{"compound": "Ca3Sn", "space_group": "P6_3/mmc", "system": "(0001) surface plane, 8.3 Å film", "method": "optB88-vdW", "remark": "doubtful: it includes the strain energy of another functional's geometry", "surface energy per unit area [J m-2]": 0.7}
{"compound": "CdHg4SSe4", "space_group": "Imm2", "system": "neutral S interstitial, 30-atom cell", "method": "TASK", "theoretical largest spacing between adjacent energy levels near the Fermi level [eV]": 0.588, "theoretical highest occupied to lowest unoccupied eigenvalue gap [eV]": 0.588}
{"compound": "Mg4Zr4Pd7Pt", "space_group": "Cm", "method": "r²SCAN", "mean density of states in a window of roughly ±0.4 eV centred on EF [states/eV per atom]": 0.585, "enthalpy of mixing ΔH_mix from the P63/mmc end members MgZrPd2 and MgZrPt2 [meV per atom]": -7.038}
{"compound": "Zr5Al2Sn", "space_group": "Fmmm", "system": "Ti substituting for Zr (14-fold site), 1 in 20", "method": "HSE06", "remark": "doubtful: this method may have relaxed the cell to another structure than the given one", "mean density of states in a window of roughly ±0.4 eV centred on EF [states/eV per atom]": 0.760}
{"compound": "Y3AsS2", "space_group": "Immm", "method": "r²SCAN", "mean density of states in a window of roughly ±0.4 eV centred on EF [states/eV per atom]": 0.362}
{"compound": "Cs2ZrCl4Br2", "space_group": "C2/m", "method": "MACE-MPA-0 (machine-learned potential)", "bulk modulus [GPa]": 9}
{"compound": "YGeS", "space_group": "I4/mmm", "system": "Bi atom occupying a Ge lattice site, 1 in 10", "method": "r²SCAN", "mean density of states in a window of roughly ±0.4 eV centred on EF [states/eV per atom]": 0.313}
{"compound": "Sr2HfAlO6", "space_group": "Fm-3m", "system": "Ca atom occupying a Sr lattice site, 1 in 8", "method": "PBEsol", "ΔE_sub [eV]": 0.4}
{"compound": "MoPt2Ag", "space_group": "P4/mmm", "system": "(110) surface plane, 7.9 Å film", "method": "WC", "mean density of states in a window of roughly ±0.2 eV centred on EF [states/eV per atom]": 0.739}
{"compound": "Pb4Cd3S7", "space_group": "Cm", "system": "neutral interstitial H, 42-atom cell, from the pure elements", "method": "PET-MAD-S 1.6 (machine-learned potential)", "formation enthalpy [eV]": 1.0}
{"compound": "PdCu3Au", "space_group": "Cm", "method": "PET-OMAD-S (machine-learned potential)", "cell volume per atom [Å³/atom]": 13}
{"compound": "Zn2HfGeO6", "space_group": "R3", "method": "SevenNet-0 (machine-learned potential)", "formation energy from the elements [eV/atom]": -2.1}
{"compound": "In3GaAs2SbP", "space_group": "C2", "method": "r²SCAN", "remark": "doubtful: the gap is so narrow that the bands may be inverted", "directional harmonic mean hole mass ⟨1/mh*⟩⁻¹ [m_e]": 0.065}
{"compound": "TiNbWAl5", "space_group": "P4/mmm", "system": "Re atom occupying a W lattice site, 1 in 4", "method": "r2SCAN+rVV10", "ΔE_sub [eV]": 0.1}
{"compound": "ScAu8Ga2", "space_group": "C2/m", "system": "(001) surface plane, 13.0 Å film", "method": "PBEsol", "work function Φ [eV]": 4.4}
{"compound": "PbCdI4", "space_group": "C2/m", "method": "rVV10", "arithmetic mean of the Voigt and Reuss shear moduli [GPa]": 7.82, "polycrystalline Young's modulus (Hill) [GPa]": 20.52, "Poisson's ratio νH in the Hill approximation": 0.311}